Simulation summary

* GeSnO4 (Cmmm), (010) surface, 6.6 Å film: GGA-PBE conduction band minimum below the vacuum level 6.30 eV
* monoclinic ordered Hf₀.₅Ti₀.₅N (C2/m, no. 12): r²SCAN density of states N(E) averaged over approximately E_F ± 0.2 eV 0.374 states/eV per atom
* Cu2Sb-type MnAlGe (P4/nmm), (100) surface, 5.8 Å film: r²SCAN density of states N(E) averaged over approximately E_F ± 0.2 eV 0.478 states/eV per atom, near-E_F spin polarization -33.48 %, maximum spin magnetic moment on a single atom 3.275 μ_B
* NbWSTe3 (P3m1), Sb substituting for Te (site 3 of 3), 1 in 12: r2SCAN+rVV10 unit cell dimension a 3.448 angstrom, lattice constant c 14.03 angstrom, avg. dopant–NN distance (3 neighbors) 2.891 angstrom, change in average atomic volume -1.095 %
* monoclinic ordered Cd₀.₅Zn₀.₂₅Hg₀.₂₅S₀.₂₅Se₀.₇₅ (Pm, no. 6): GGA-PBEsol incompressibility 56 GPa
* Co2Ni2Cu (R-3m), (10-11) surface, 6.4 Å film: GGA-PBEsol density of states N(E) averaged over approximately E_F ± 0.2 eV 1.281 states/eV per atom, near-E_F spin polarization -74.78 %, maximum spin magnetic moment on a single atom 1.819 μ_B
* cubic AlMn₂Ta (Fm-3m, no. 225): GGA-PBEsol density of states N(E) averaged over approximately E_F ± 0.2 eV 0.767 states/eV per atom, average electron speed at the Fermi level 2.295 10⁵ m/s, near-E_F spin polarization -93.42 %, maximum spin magnetic moment on a single atom 1.121 μ_B
* PtPdSi2 (Pmc21), (110) surface, 9.2 Å film: GGA-PBE mean nearest-neighbor separation 2.424 angstrom, vertical distance between the film's topmost and bottommost nuclei 7.913 angstrom, minimum interatomic distance 2.399 angstrom
* Ga2AlAsSb2 (Imm2), (100) surface, 8.6 Å film: GGA-PBE IP 4.67 eV
* Sr3Zn4Sb4 (C2/m), neutral Sb-on-Zn antisite, 33-atom cell: GGA-PBE density of states N(E) averaged over approximately E_F ± 0.4 eV 0.326 states/eV per atom
* IrPtCu2Al8 (C222), Si substituting for Al (next to 11 Al, 2 Cu and 2 Ir), 1 in 24: GGA-PBE density of states N(E) averaged over approximately E_F ± 0.4 eV 0.392 states/eV per atom
* CeFeNiSi (Cmcm): GGA-PBE maximum spin magnetic moment on a single atom 0.391 μ_B
* NiSi₂, (111) thin film, thickness of about 9 Å, with substitution of the outermost Si by Pt: DFT-LDA density of states N(E) averaged over approximately E_F ± 0.2 eV 0.439 states/eV per atom
* trigonal PtTaSe₄ (P-3m1, no. 164), I replacing Se (I_{Se}) (next to 3 Pt), 1/16 substitution: PET-OMat-S (machine-learned potential) (remark: doubtful: it includes the strain energy of another functional's geometry) substitution energy 0.82 eV
* RhO2 (P42/mnm), (110) surface, 9.5 Å film: r2SCAN+rVV10 (remark: doubtful: it includes the strain energy of another functional's geometry) E_surf 1.75 J/m2
* hexagonal MoZr₃N₄ (P-6m2, no. 187): MACE-MPA-0 (machine-learned potential) Hill-averaged shear modulus G_H 121.9 GPa, Young's modulus E in the Hill approximation 309.6 GPa, elastic tensor component C11 414.3 GPa, elastic tensor component C12 145.6 GPa, elastic tensor component C13 137.0 GPa, elastic tensor component C33 357.0 GPa
* orthorhombic MoNbSe₄ (Pmma, no. 51), isolated sheet, 4-layer stack: PBE+D3(BJ) (remark: doubtful: the cell may not be fully relaxed) cleavage energy E_cl 0.65 J/m2
* orthorhombic WCu₂S₂Se₂ (Fmm2, no. 42), isolated sheet, 1 ML: rSCAN (remark: doubtful) IP 5.55 eV
* SnSi2 (C2/m), As substituting for Sn (next to 1 Si and 3 Sn), 12.5% As: DFT-LDA density of states N(E) averaged over approximately E_F ± 0.4 eV 0.188 states/eV per atom
* monoclinic ordered MoS₀.₂₅Se₀.₂₅Te₁.₅ (Pm, no. 6), Fe replacing Mo (Fe_{Mo}) (site 1 of 4), 1/8 substitution: rev-vdW-DF2 (remark: doubtful) substitution energy 1.51 eV
* hexagonal CdCu₂Li(10-10) (P6₃/mmc, no. 194), thickness t = 7.3 Å: GGA-PBEsol E_surf 1.35 J/m2
* IrSbS (Pmn21), (100) surface, 3.8 Å film: GGA-PBE IP 4.69 eV
* monoclinic SnZrS₂Se₂ (Pm, no. 6), isolated sheet, 1 ML: rev-vdW-DF2 (remark: doubtful: it includes the strain energy of another functional's geometry) enthalpy of formation -0.86 eV/atom
* monoclinic Ga₆As₂SbP₃ (Cm, no. 8): GGA-PBEsol energy relative to the composition-weighted average of Ga₃AsSb₂ and Ga₃AsP₂ in their Cmc21 forms 23.57 meV per atom
* Sn2GeSb6S3Te9 (Cm): PET-OMat-S (machine-learned potential) (remark: doubtful: it includes the strain energy of another functional's geometry) enthalpy of formation -0.16 eV/atom
* monoclinic Sn₂VS₆ (C2/m, no. 12): PET-OMat-S (machine-learned potential) (remark: doubtful: it includes the strain energy of another functional's geometry) enthalpy of formation -0.44 eV/atom
* trigonal RuVTiC (P-3m1, no. 164): r²SCAN elastic tensor component C33 452.2 GPa, elastic tensor component C44 23.37 GPa
* cubic ordered GaSb₀.₂₅P₀.₇₅ (P-43m, no. 215): GGA-PBE D_calc 4.464 g/cc, mean nearest-neighbor separation 2.443 angstrom, unit cell dimension a 5.684 angstrom, mean interatomic distance between phosphorus and its 4 nearest neighbouring atoms 2.423 angstrom, mean interatomic distance between antimony and its 4 nearest neighbouring atoms 2.583 angstrom
* orthorhombic ordered Mg₀.₅Zn₀.₂₅Hg₀.₂₅S₀.₂₅Te₀.₇₅ (Pmm2, no. 25): PET-MAD-S 1.6 (machine-learned potential) enthalpy of formation -0.81 eV/atom
* trigonal Hg₂CdSTe₂ (P3m1, no. 156): PET-MAD-S 1.6 (machine-learned potential) V/N 32.1 A^3/atom
* Fe5Ni (Cmmm), (010) surface, 5.9 Å film: EAM (force field) E_surf 1.49 J/m2
* perovskite KMgF3 (Pm-3m), neutral Mg vacancy, 40-atom cell: r²SCAN net spin magnetisation per cell 2 μ_B, maximum spin magnetic moment on a single atom 0.230 μ_B